Computed values

bare monoclinic ZrO2(-111), surface Zr atom (bonded to 6 O, and to N of the adsorbate; 0.8 Å below the adsorbate-free surface's top heavy atom) beside intact adsorbed SiMe3(NMe2), coverage 0.75 per nm² by HSE06 ΔSCF on r²SCAN+rVV10 geometries (remark: its lab check passed, but had no case like this; its calibration, in a metal, may not carry over; less sure for a transition metal in a compound) -> core-level Zr 3d5/2 binding energy (from the vacuum level of the adsorbate-free surface, calibrated to one measured line) 186.65 eV
hydroxylated α-cristobalite SiO₂(101) (single silanols, 4.9 OH/nm²), Zr atom (in Cl2HOZr; bonded to O and 2 Cl, and to 2 O of the surface) of the adsorbed product of the step O-ZrCl3* + H2O → O-ZrCl2(OH)* + HCl (earlier: ZrCl4 binds at O-H and loses Cl as HCl), adsorbed at an areal density of 0.61/nm² by r²SCAN ΔSCF on r²SCAN+rVV10 geometries (remark: its lab check passed, but had no case like this; its calibration, in a metal, may not carry over; the product may have lower forms; less sure for a transition metal in a compound) -> core-level Zr 3d5/2 binding energy (from the vacuum level of the adsorbate-free surface, calibrated to one measured line) 187.94 eV
InGaZnO₄ (amorphous, 6.9 surface OH per nm²), Zr atom (in C6H17N2OZr; bonded to 2 N and O, and to 2 O of the surface) of the adsorbed product of the step O-Zr(NEtMe)3* + H2O → O-Zr(NEtMe)2(OH)* + HNEtMe (earlier: Zr(NEtMe)4 binds at O-H and loses NEtMe as HNEtMe), adsorbed at an areal density of 0.86/nm² by PBEsol ΔSCF on r²SCAN+rVV10 geometries (remark: its lab check passed, but had no case like this; one small patch, and a learned potential made the glass; the surface is metastable, as it has a lower form; its calibration, in a metal, may not carry over; the product may have lower forms; less sure for a transition metal in a compound) -> core-level Zr 3d5/2 binding energy (from the vacuum level of the adsorbate-free surface, calibrated to one measured line) 185.43 eV